First-principles data

gas-phase dissociative electron attachment e⁻ + SnMe2Cl2 → SnMe2Cl + Cl⁻ by ωB97M-V//ωB97X-D3(BJ) (remark: not checked against measurements) → thermodynamic energy threshold E_thr at 0 K 0.47 eV
CF3CH2OCF2⁺ + CHF2 + 2e⁻ channel in electron ionization of gas-phase CF3CH2OCF2CHF2, parent molecule: 1,1,2,2-tetrafluoroethyl 2,2,2-trifluoroethyl ether by PBE0-D3(BJ)//ωB97X-D3(BJ) → thermodynamic energy threshold E_thr at 0 K 11.41 eV
gas-phase dissociative electron attachment e⁻ + Al(nPr)Cl → AlCl + nPr⁻ by B2GP-PLYP-D3(BJ)//ωB97X-D3(BJ) (remark: not checked against measurements) → thermodynamic energy threshold E_thr at 0 K 1.41 eV
the gas-phase dissociative ionization e⁻ + ZnMe(NiPr2) → Zn(NiPr2)⁺ + CH3 + 2 e⁻ by ωB97M-V//ωB97X-D3(BJ) (remark: not checked against measurements; a ground state's spin is unsure) → thermodynamic energy threshold E_thr at 0 K 10.28 eV
gas-phase dissociative electron attachment e⁻ + Al(iBu) → Al + iBu⁻ by r2SCAN-D4//ωB97X-D3(BJ) (remark: not checked against measurements) → thermodynamic energy threshold E_thr at 0 K 2.63 eV
gas-phase dissociative ionization e⁻ + NiMe → Ni + CH3⁺ + 2 e⁻ by B2GP-PLYP-D3(BJ)//ωB97X-D3(BJ) (remark: not checked against measurements; the double hybrid and the other functionals disagree; spin-contaminated) → thermodynamic energy threshold E_thr at 0 K 11.41 eV
gas-phase dissociative electron attachment e⁻ + IrCp(CNMe) → IrCp + CNMe⁻ (as loosely held pieces), CNMe: methyl isocyanide by r2SCAN-D4//ωB97X-D3(BJ) (remark: not checked against measurements; a ground state's spin is unsure) → thermodynamic energy threshold E_thr at 0 K 3.33 eV
gas-phase dissociative electron attachment e⁻ + ZrCpF3 → ZrF3⁻ + Cp by B2GP-PLYP-D3(BJ)//ωB97X-D3(BJ) (remark: not checked against measurements) → thermodynamic energy threshold E_thr at 0 K 3.30 eV
the gas-phase dissociative electron attachment e⁻ + BMe(PH3) → B(PH3) + CH3⁻ by ωB97M-V//ωB97X-D3(BJ) (remark: not checked against measurements; a ground state's spin is unsure) → thermodynamic energy threshold E_thr at 0 K 3.62 eV
dissociative electron attachment to gas-phase TaOCl3 yielding Cl⁻ and TaOCl2 by CCSD(T)//ωB97X-D3(BJ) (remark: not checked against measurements) → thermodynamic energy threshold E_thr at 0 K 1.30 eV
the gas-phase ion-pair formation e⁻ + RhClBr → RhCl⁺ + Br⁻ + e⁻ by CCSD(T)//ωB97X-D3(BJ) (remark: not checked against measurements) → thermodynamic energy threshold E_thr at 0 K 8.33 eV
gas-phase DEA reaction ReOCl + e⁻ → ReO⁻ + Cl by B2GP-PLYP-D3(BJ)//ωB97X-D3(BJ) (remark: not checked against measurements) → thermodynamic energy threshold E_thr at 0 K 3.34 eV
gas-phase electron-impact dissociative ionization GeCl3Br + e⁻ → Br⁺ + GeCl3 + 2e⁻ by ωB97M-V//ωB97X-D3(BJ) (remark: not checked against measurements) → thermodynamic energy threshold E_thr at 0 K 14.80 eV
reaction SiCl2(OH)(g) + e⁻ → SiCl2(g) + OH⁻(g) by PBE0-D3(BJ)//ωB97X-D3(BJ) (remark: not checked against measurements) → thermodynamic energy threshold E_thr at 0 K 2.01 eV
the gas-phase dissociative ionization e⁻ + SiH3Et → SiH3 + C2H5⁺ + 2 e⁻ by B2GP-PLYP-D3(BJ)//ωB97X-D3(BJ) (remark: not checked against measurements) → thermodynamic energy threshold E_thr at 0 K 11.60 eV
gas-phase DEA reaction NbH2 + e⁻ → NbH⁻ + H by B2GP-PLYP-D3(BJ)//ωB97X-D3(BJ) (remark: not checked against measurements; a ground state's spin is unsure; spin-contaminated) → thermodynamic energy threshold E_thr at 0 K 2.04 eV